{"compound": "Ag2Sn2C3", "space_group": "R3m, No. 160", "method": "GGA-PBEsol", "density [g/cm³]": 7.497, "mean distance to the nearest neighbour [Å]": 2.215, "lattice constant a [Å]": 3.508, "lattice constant c [Å]": 30.51, "mean distance from the Ag site to its first shell of neighbours [Å]": 2.388}
{"compound": "Cd2HgZnS4", "space_group": "P3m1", "system": "P3m1 order with 30% unlike pairs", "method": "GGA-PBEsol", "density [g/cm³]": 5.457, "mean distance to the nearest neighbour [Å]": 2.451, "lattice constant a [Å]": 4.042, "lattice constant c [Å]": 26.62}
{"compound": "Cd4Sn2S4TeSe", "space_group": "Amm2, No. 38", "method": "GGA-PBE", "density [g/cm³]": 5.763, "mean distance to the nearest neighbour [Å]": 2.700, "lattice constant a [Å]": 5.699, "lattice constant b [Å]": 5.706, "lattice constant c [Å]": 18.11, "mean distance from the Cd site to its first shell of neighbours [Å]": 2.870}
{"compound": "TlCrS2", "space_group": "R-3m, No. 166", "method": "GGA-PBEsol", "remark": "not the ground state", "density [g/cm³]": 6.347, "mean distance to the nearest neighbour [Å]": 2.500, "lattice constant a [Å]": 3.360, "lattice constant c [Å]": 25.73, "mean distance from the Tl site to its 2 nearest neighbours [Å]": 2.981}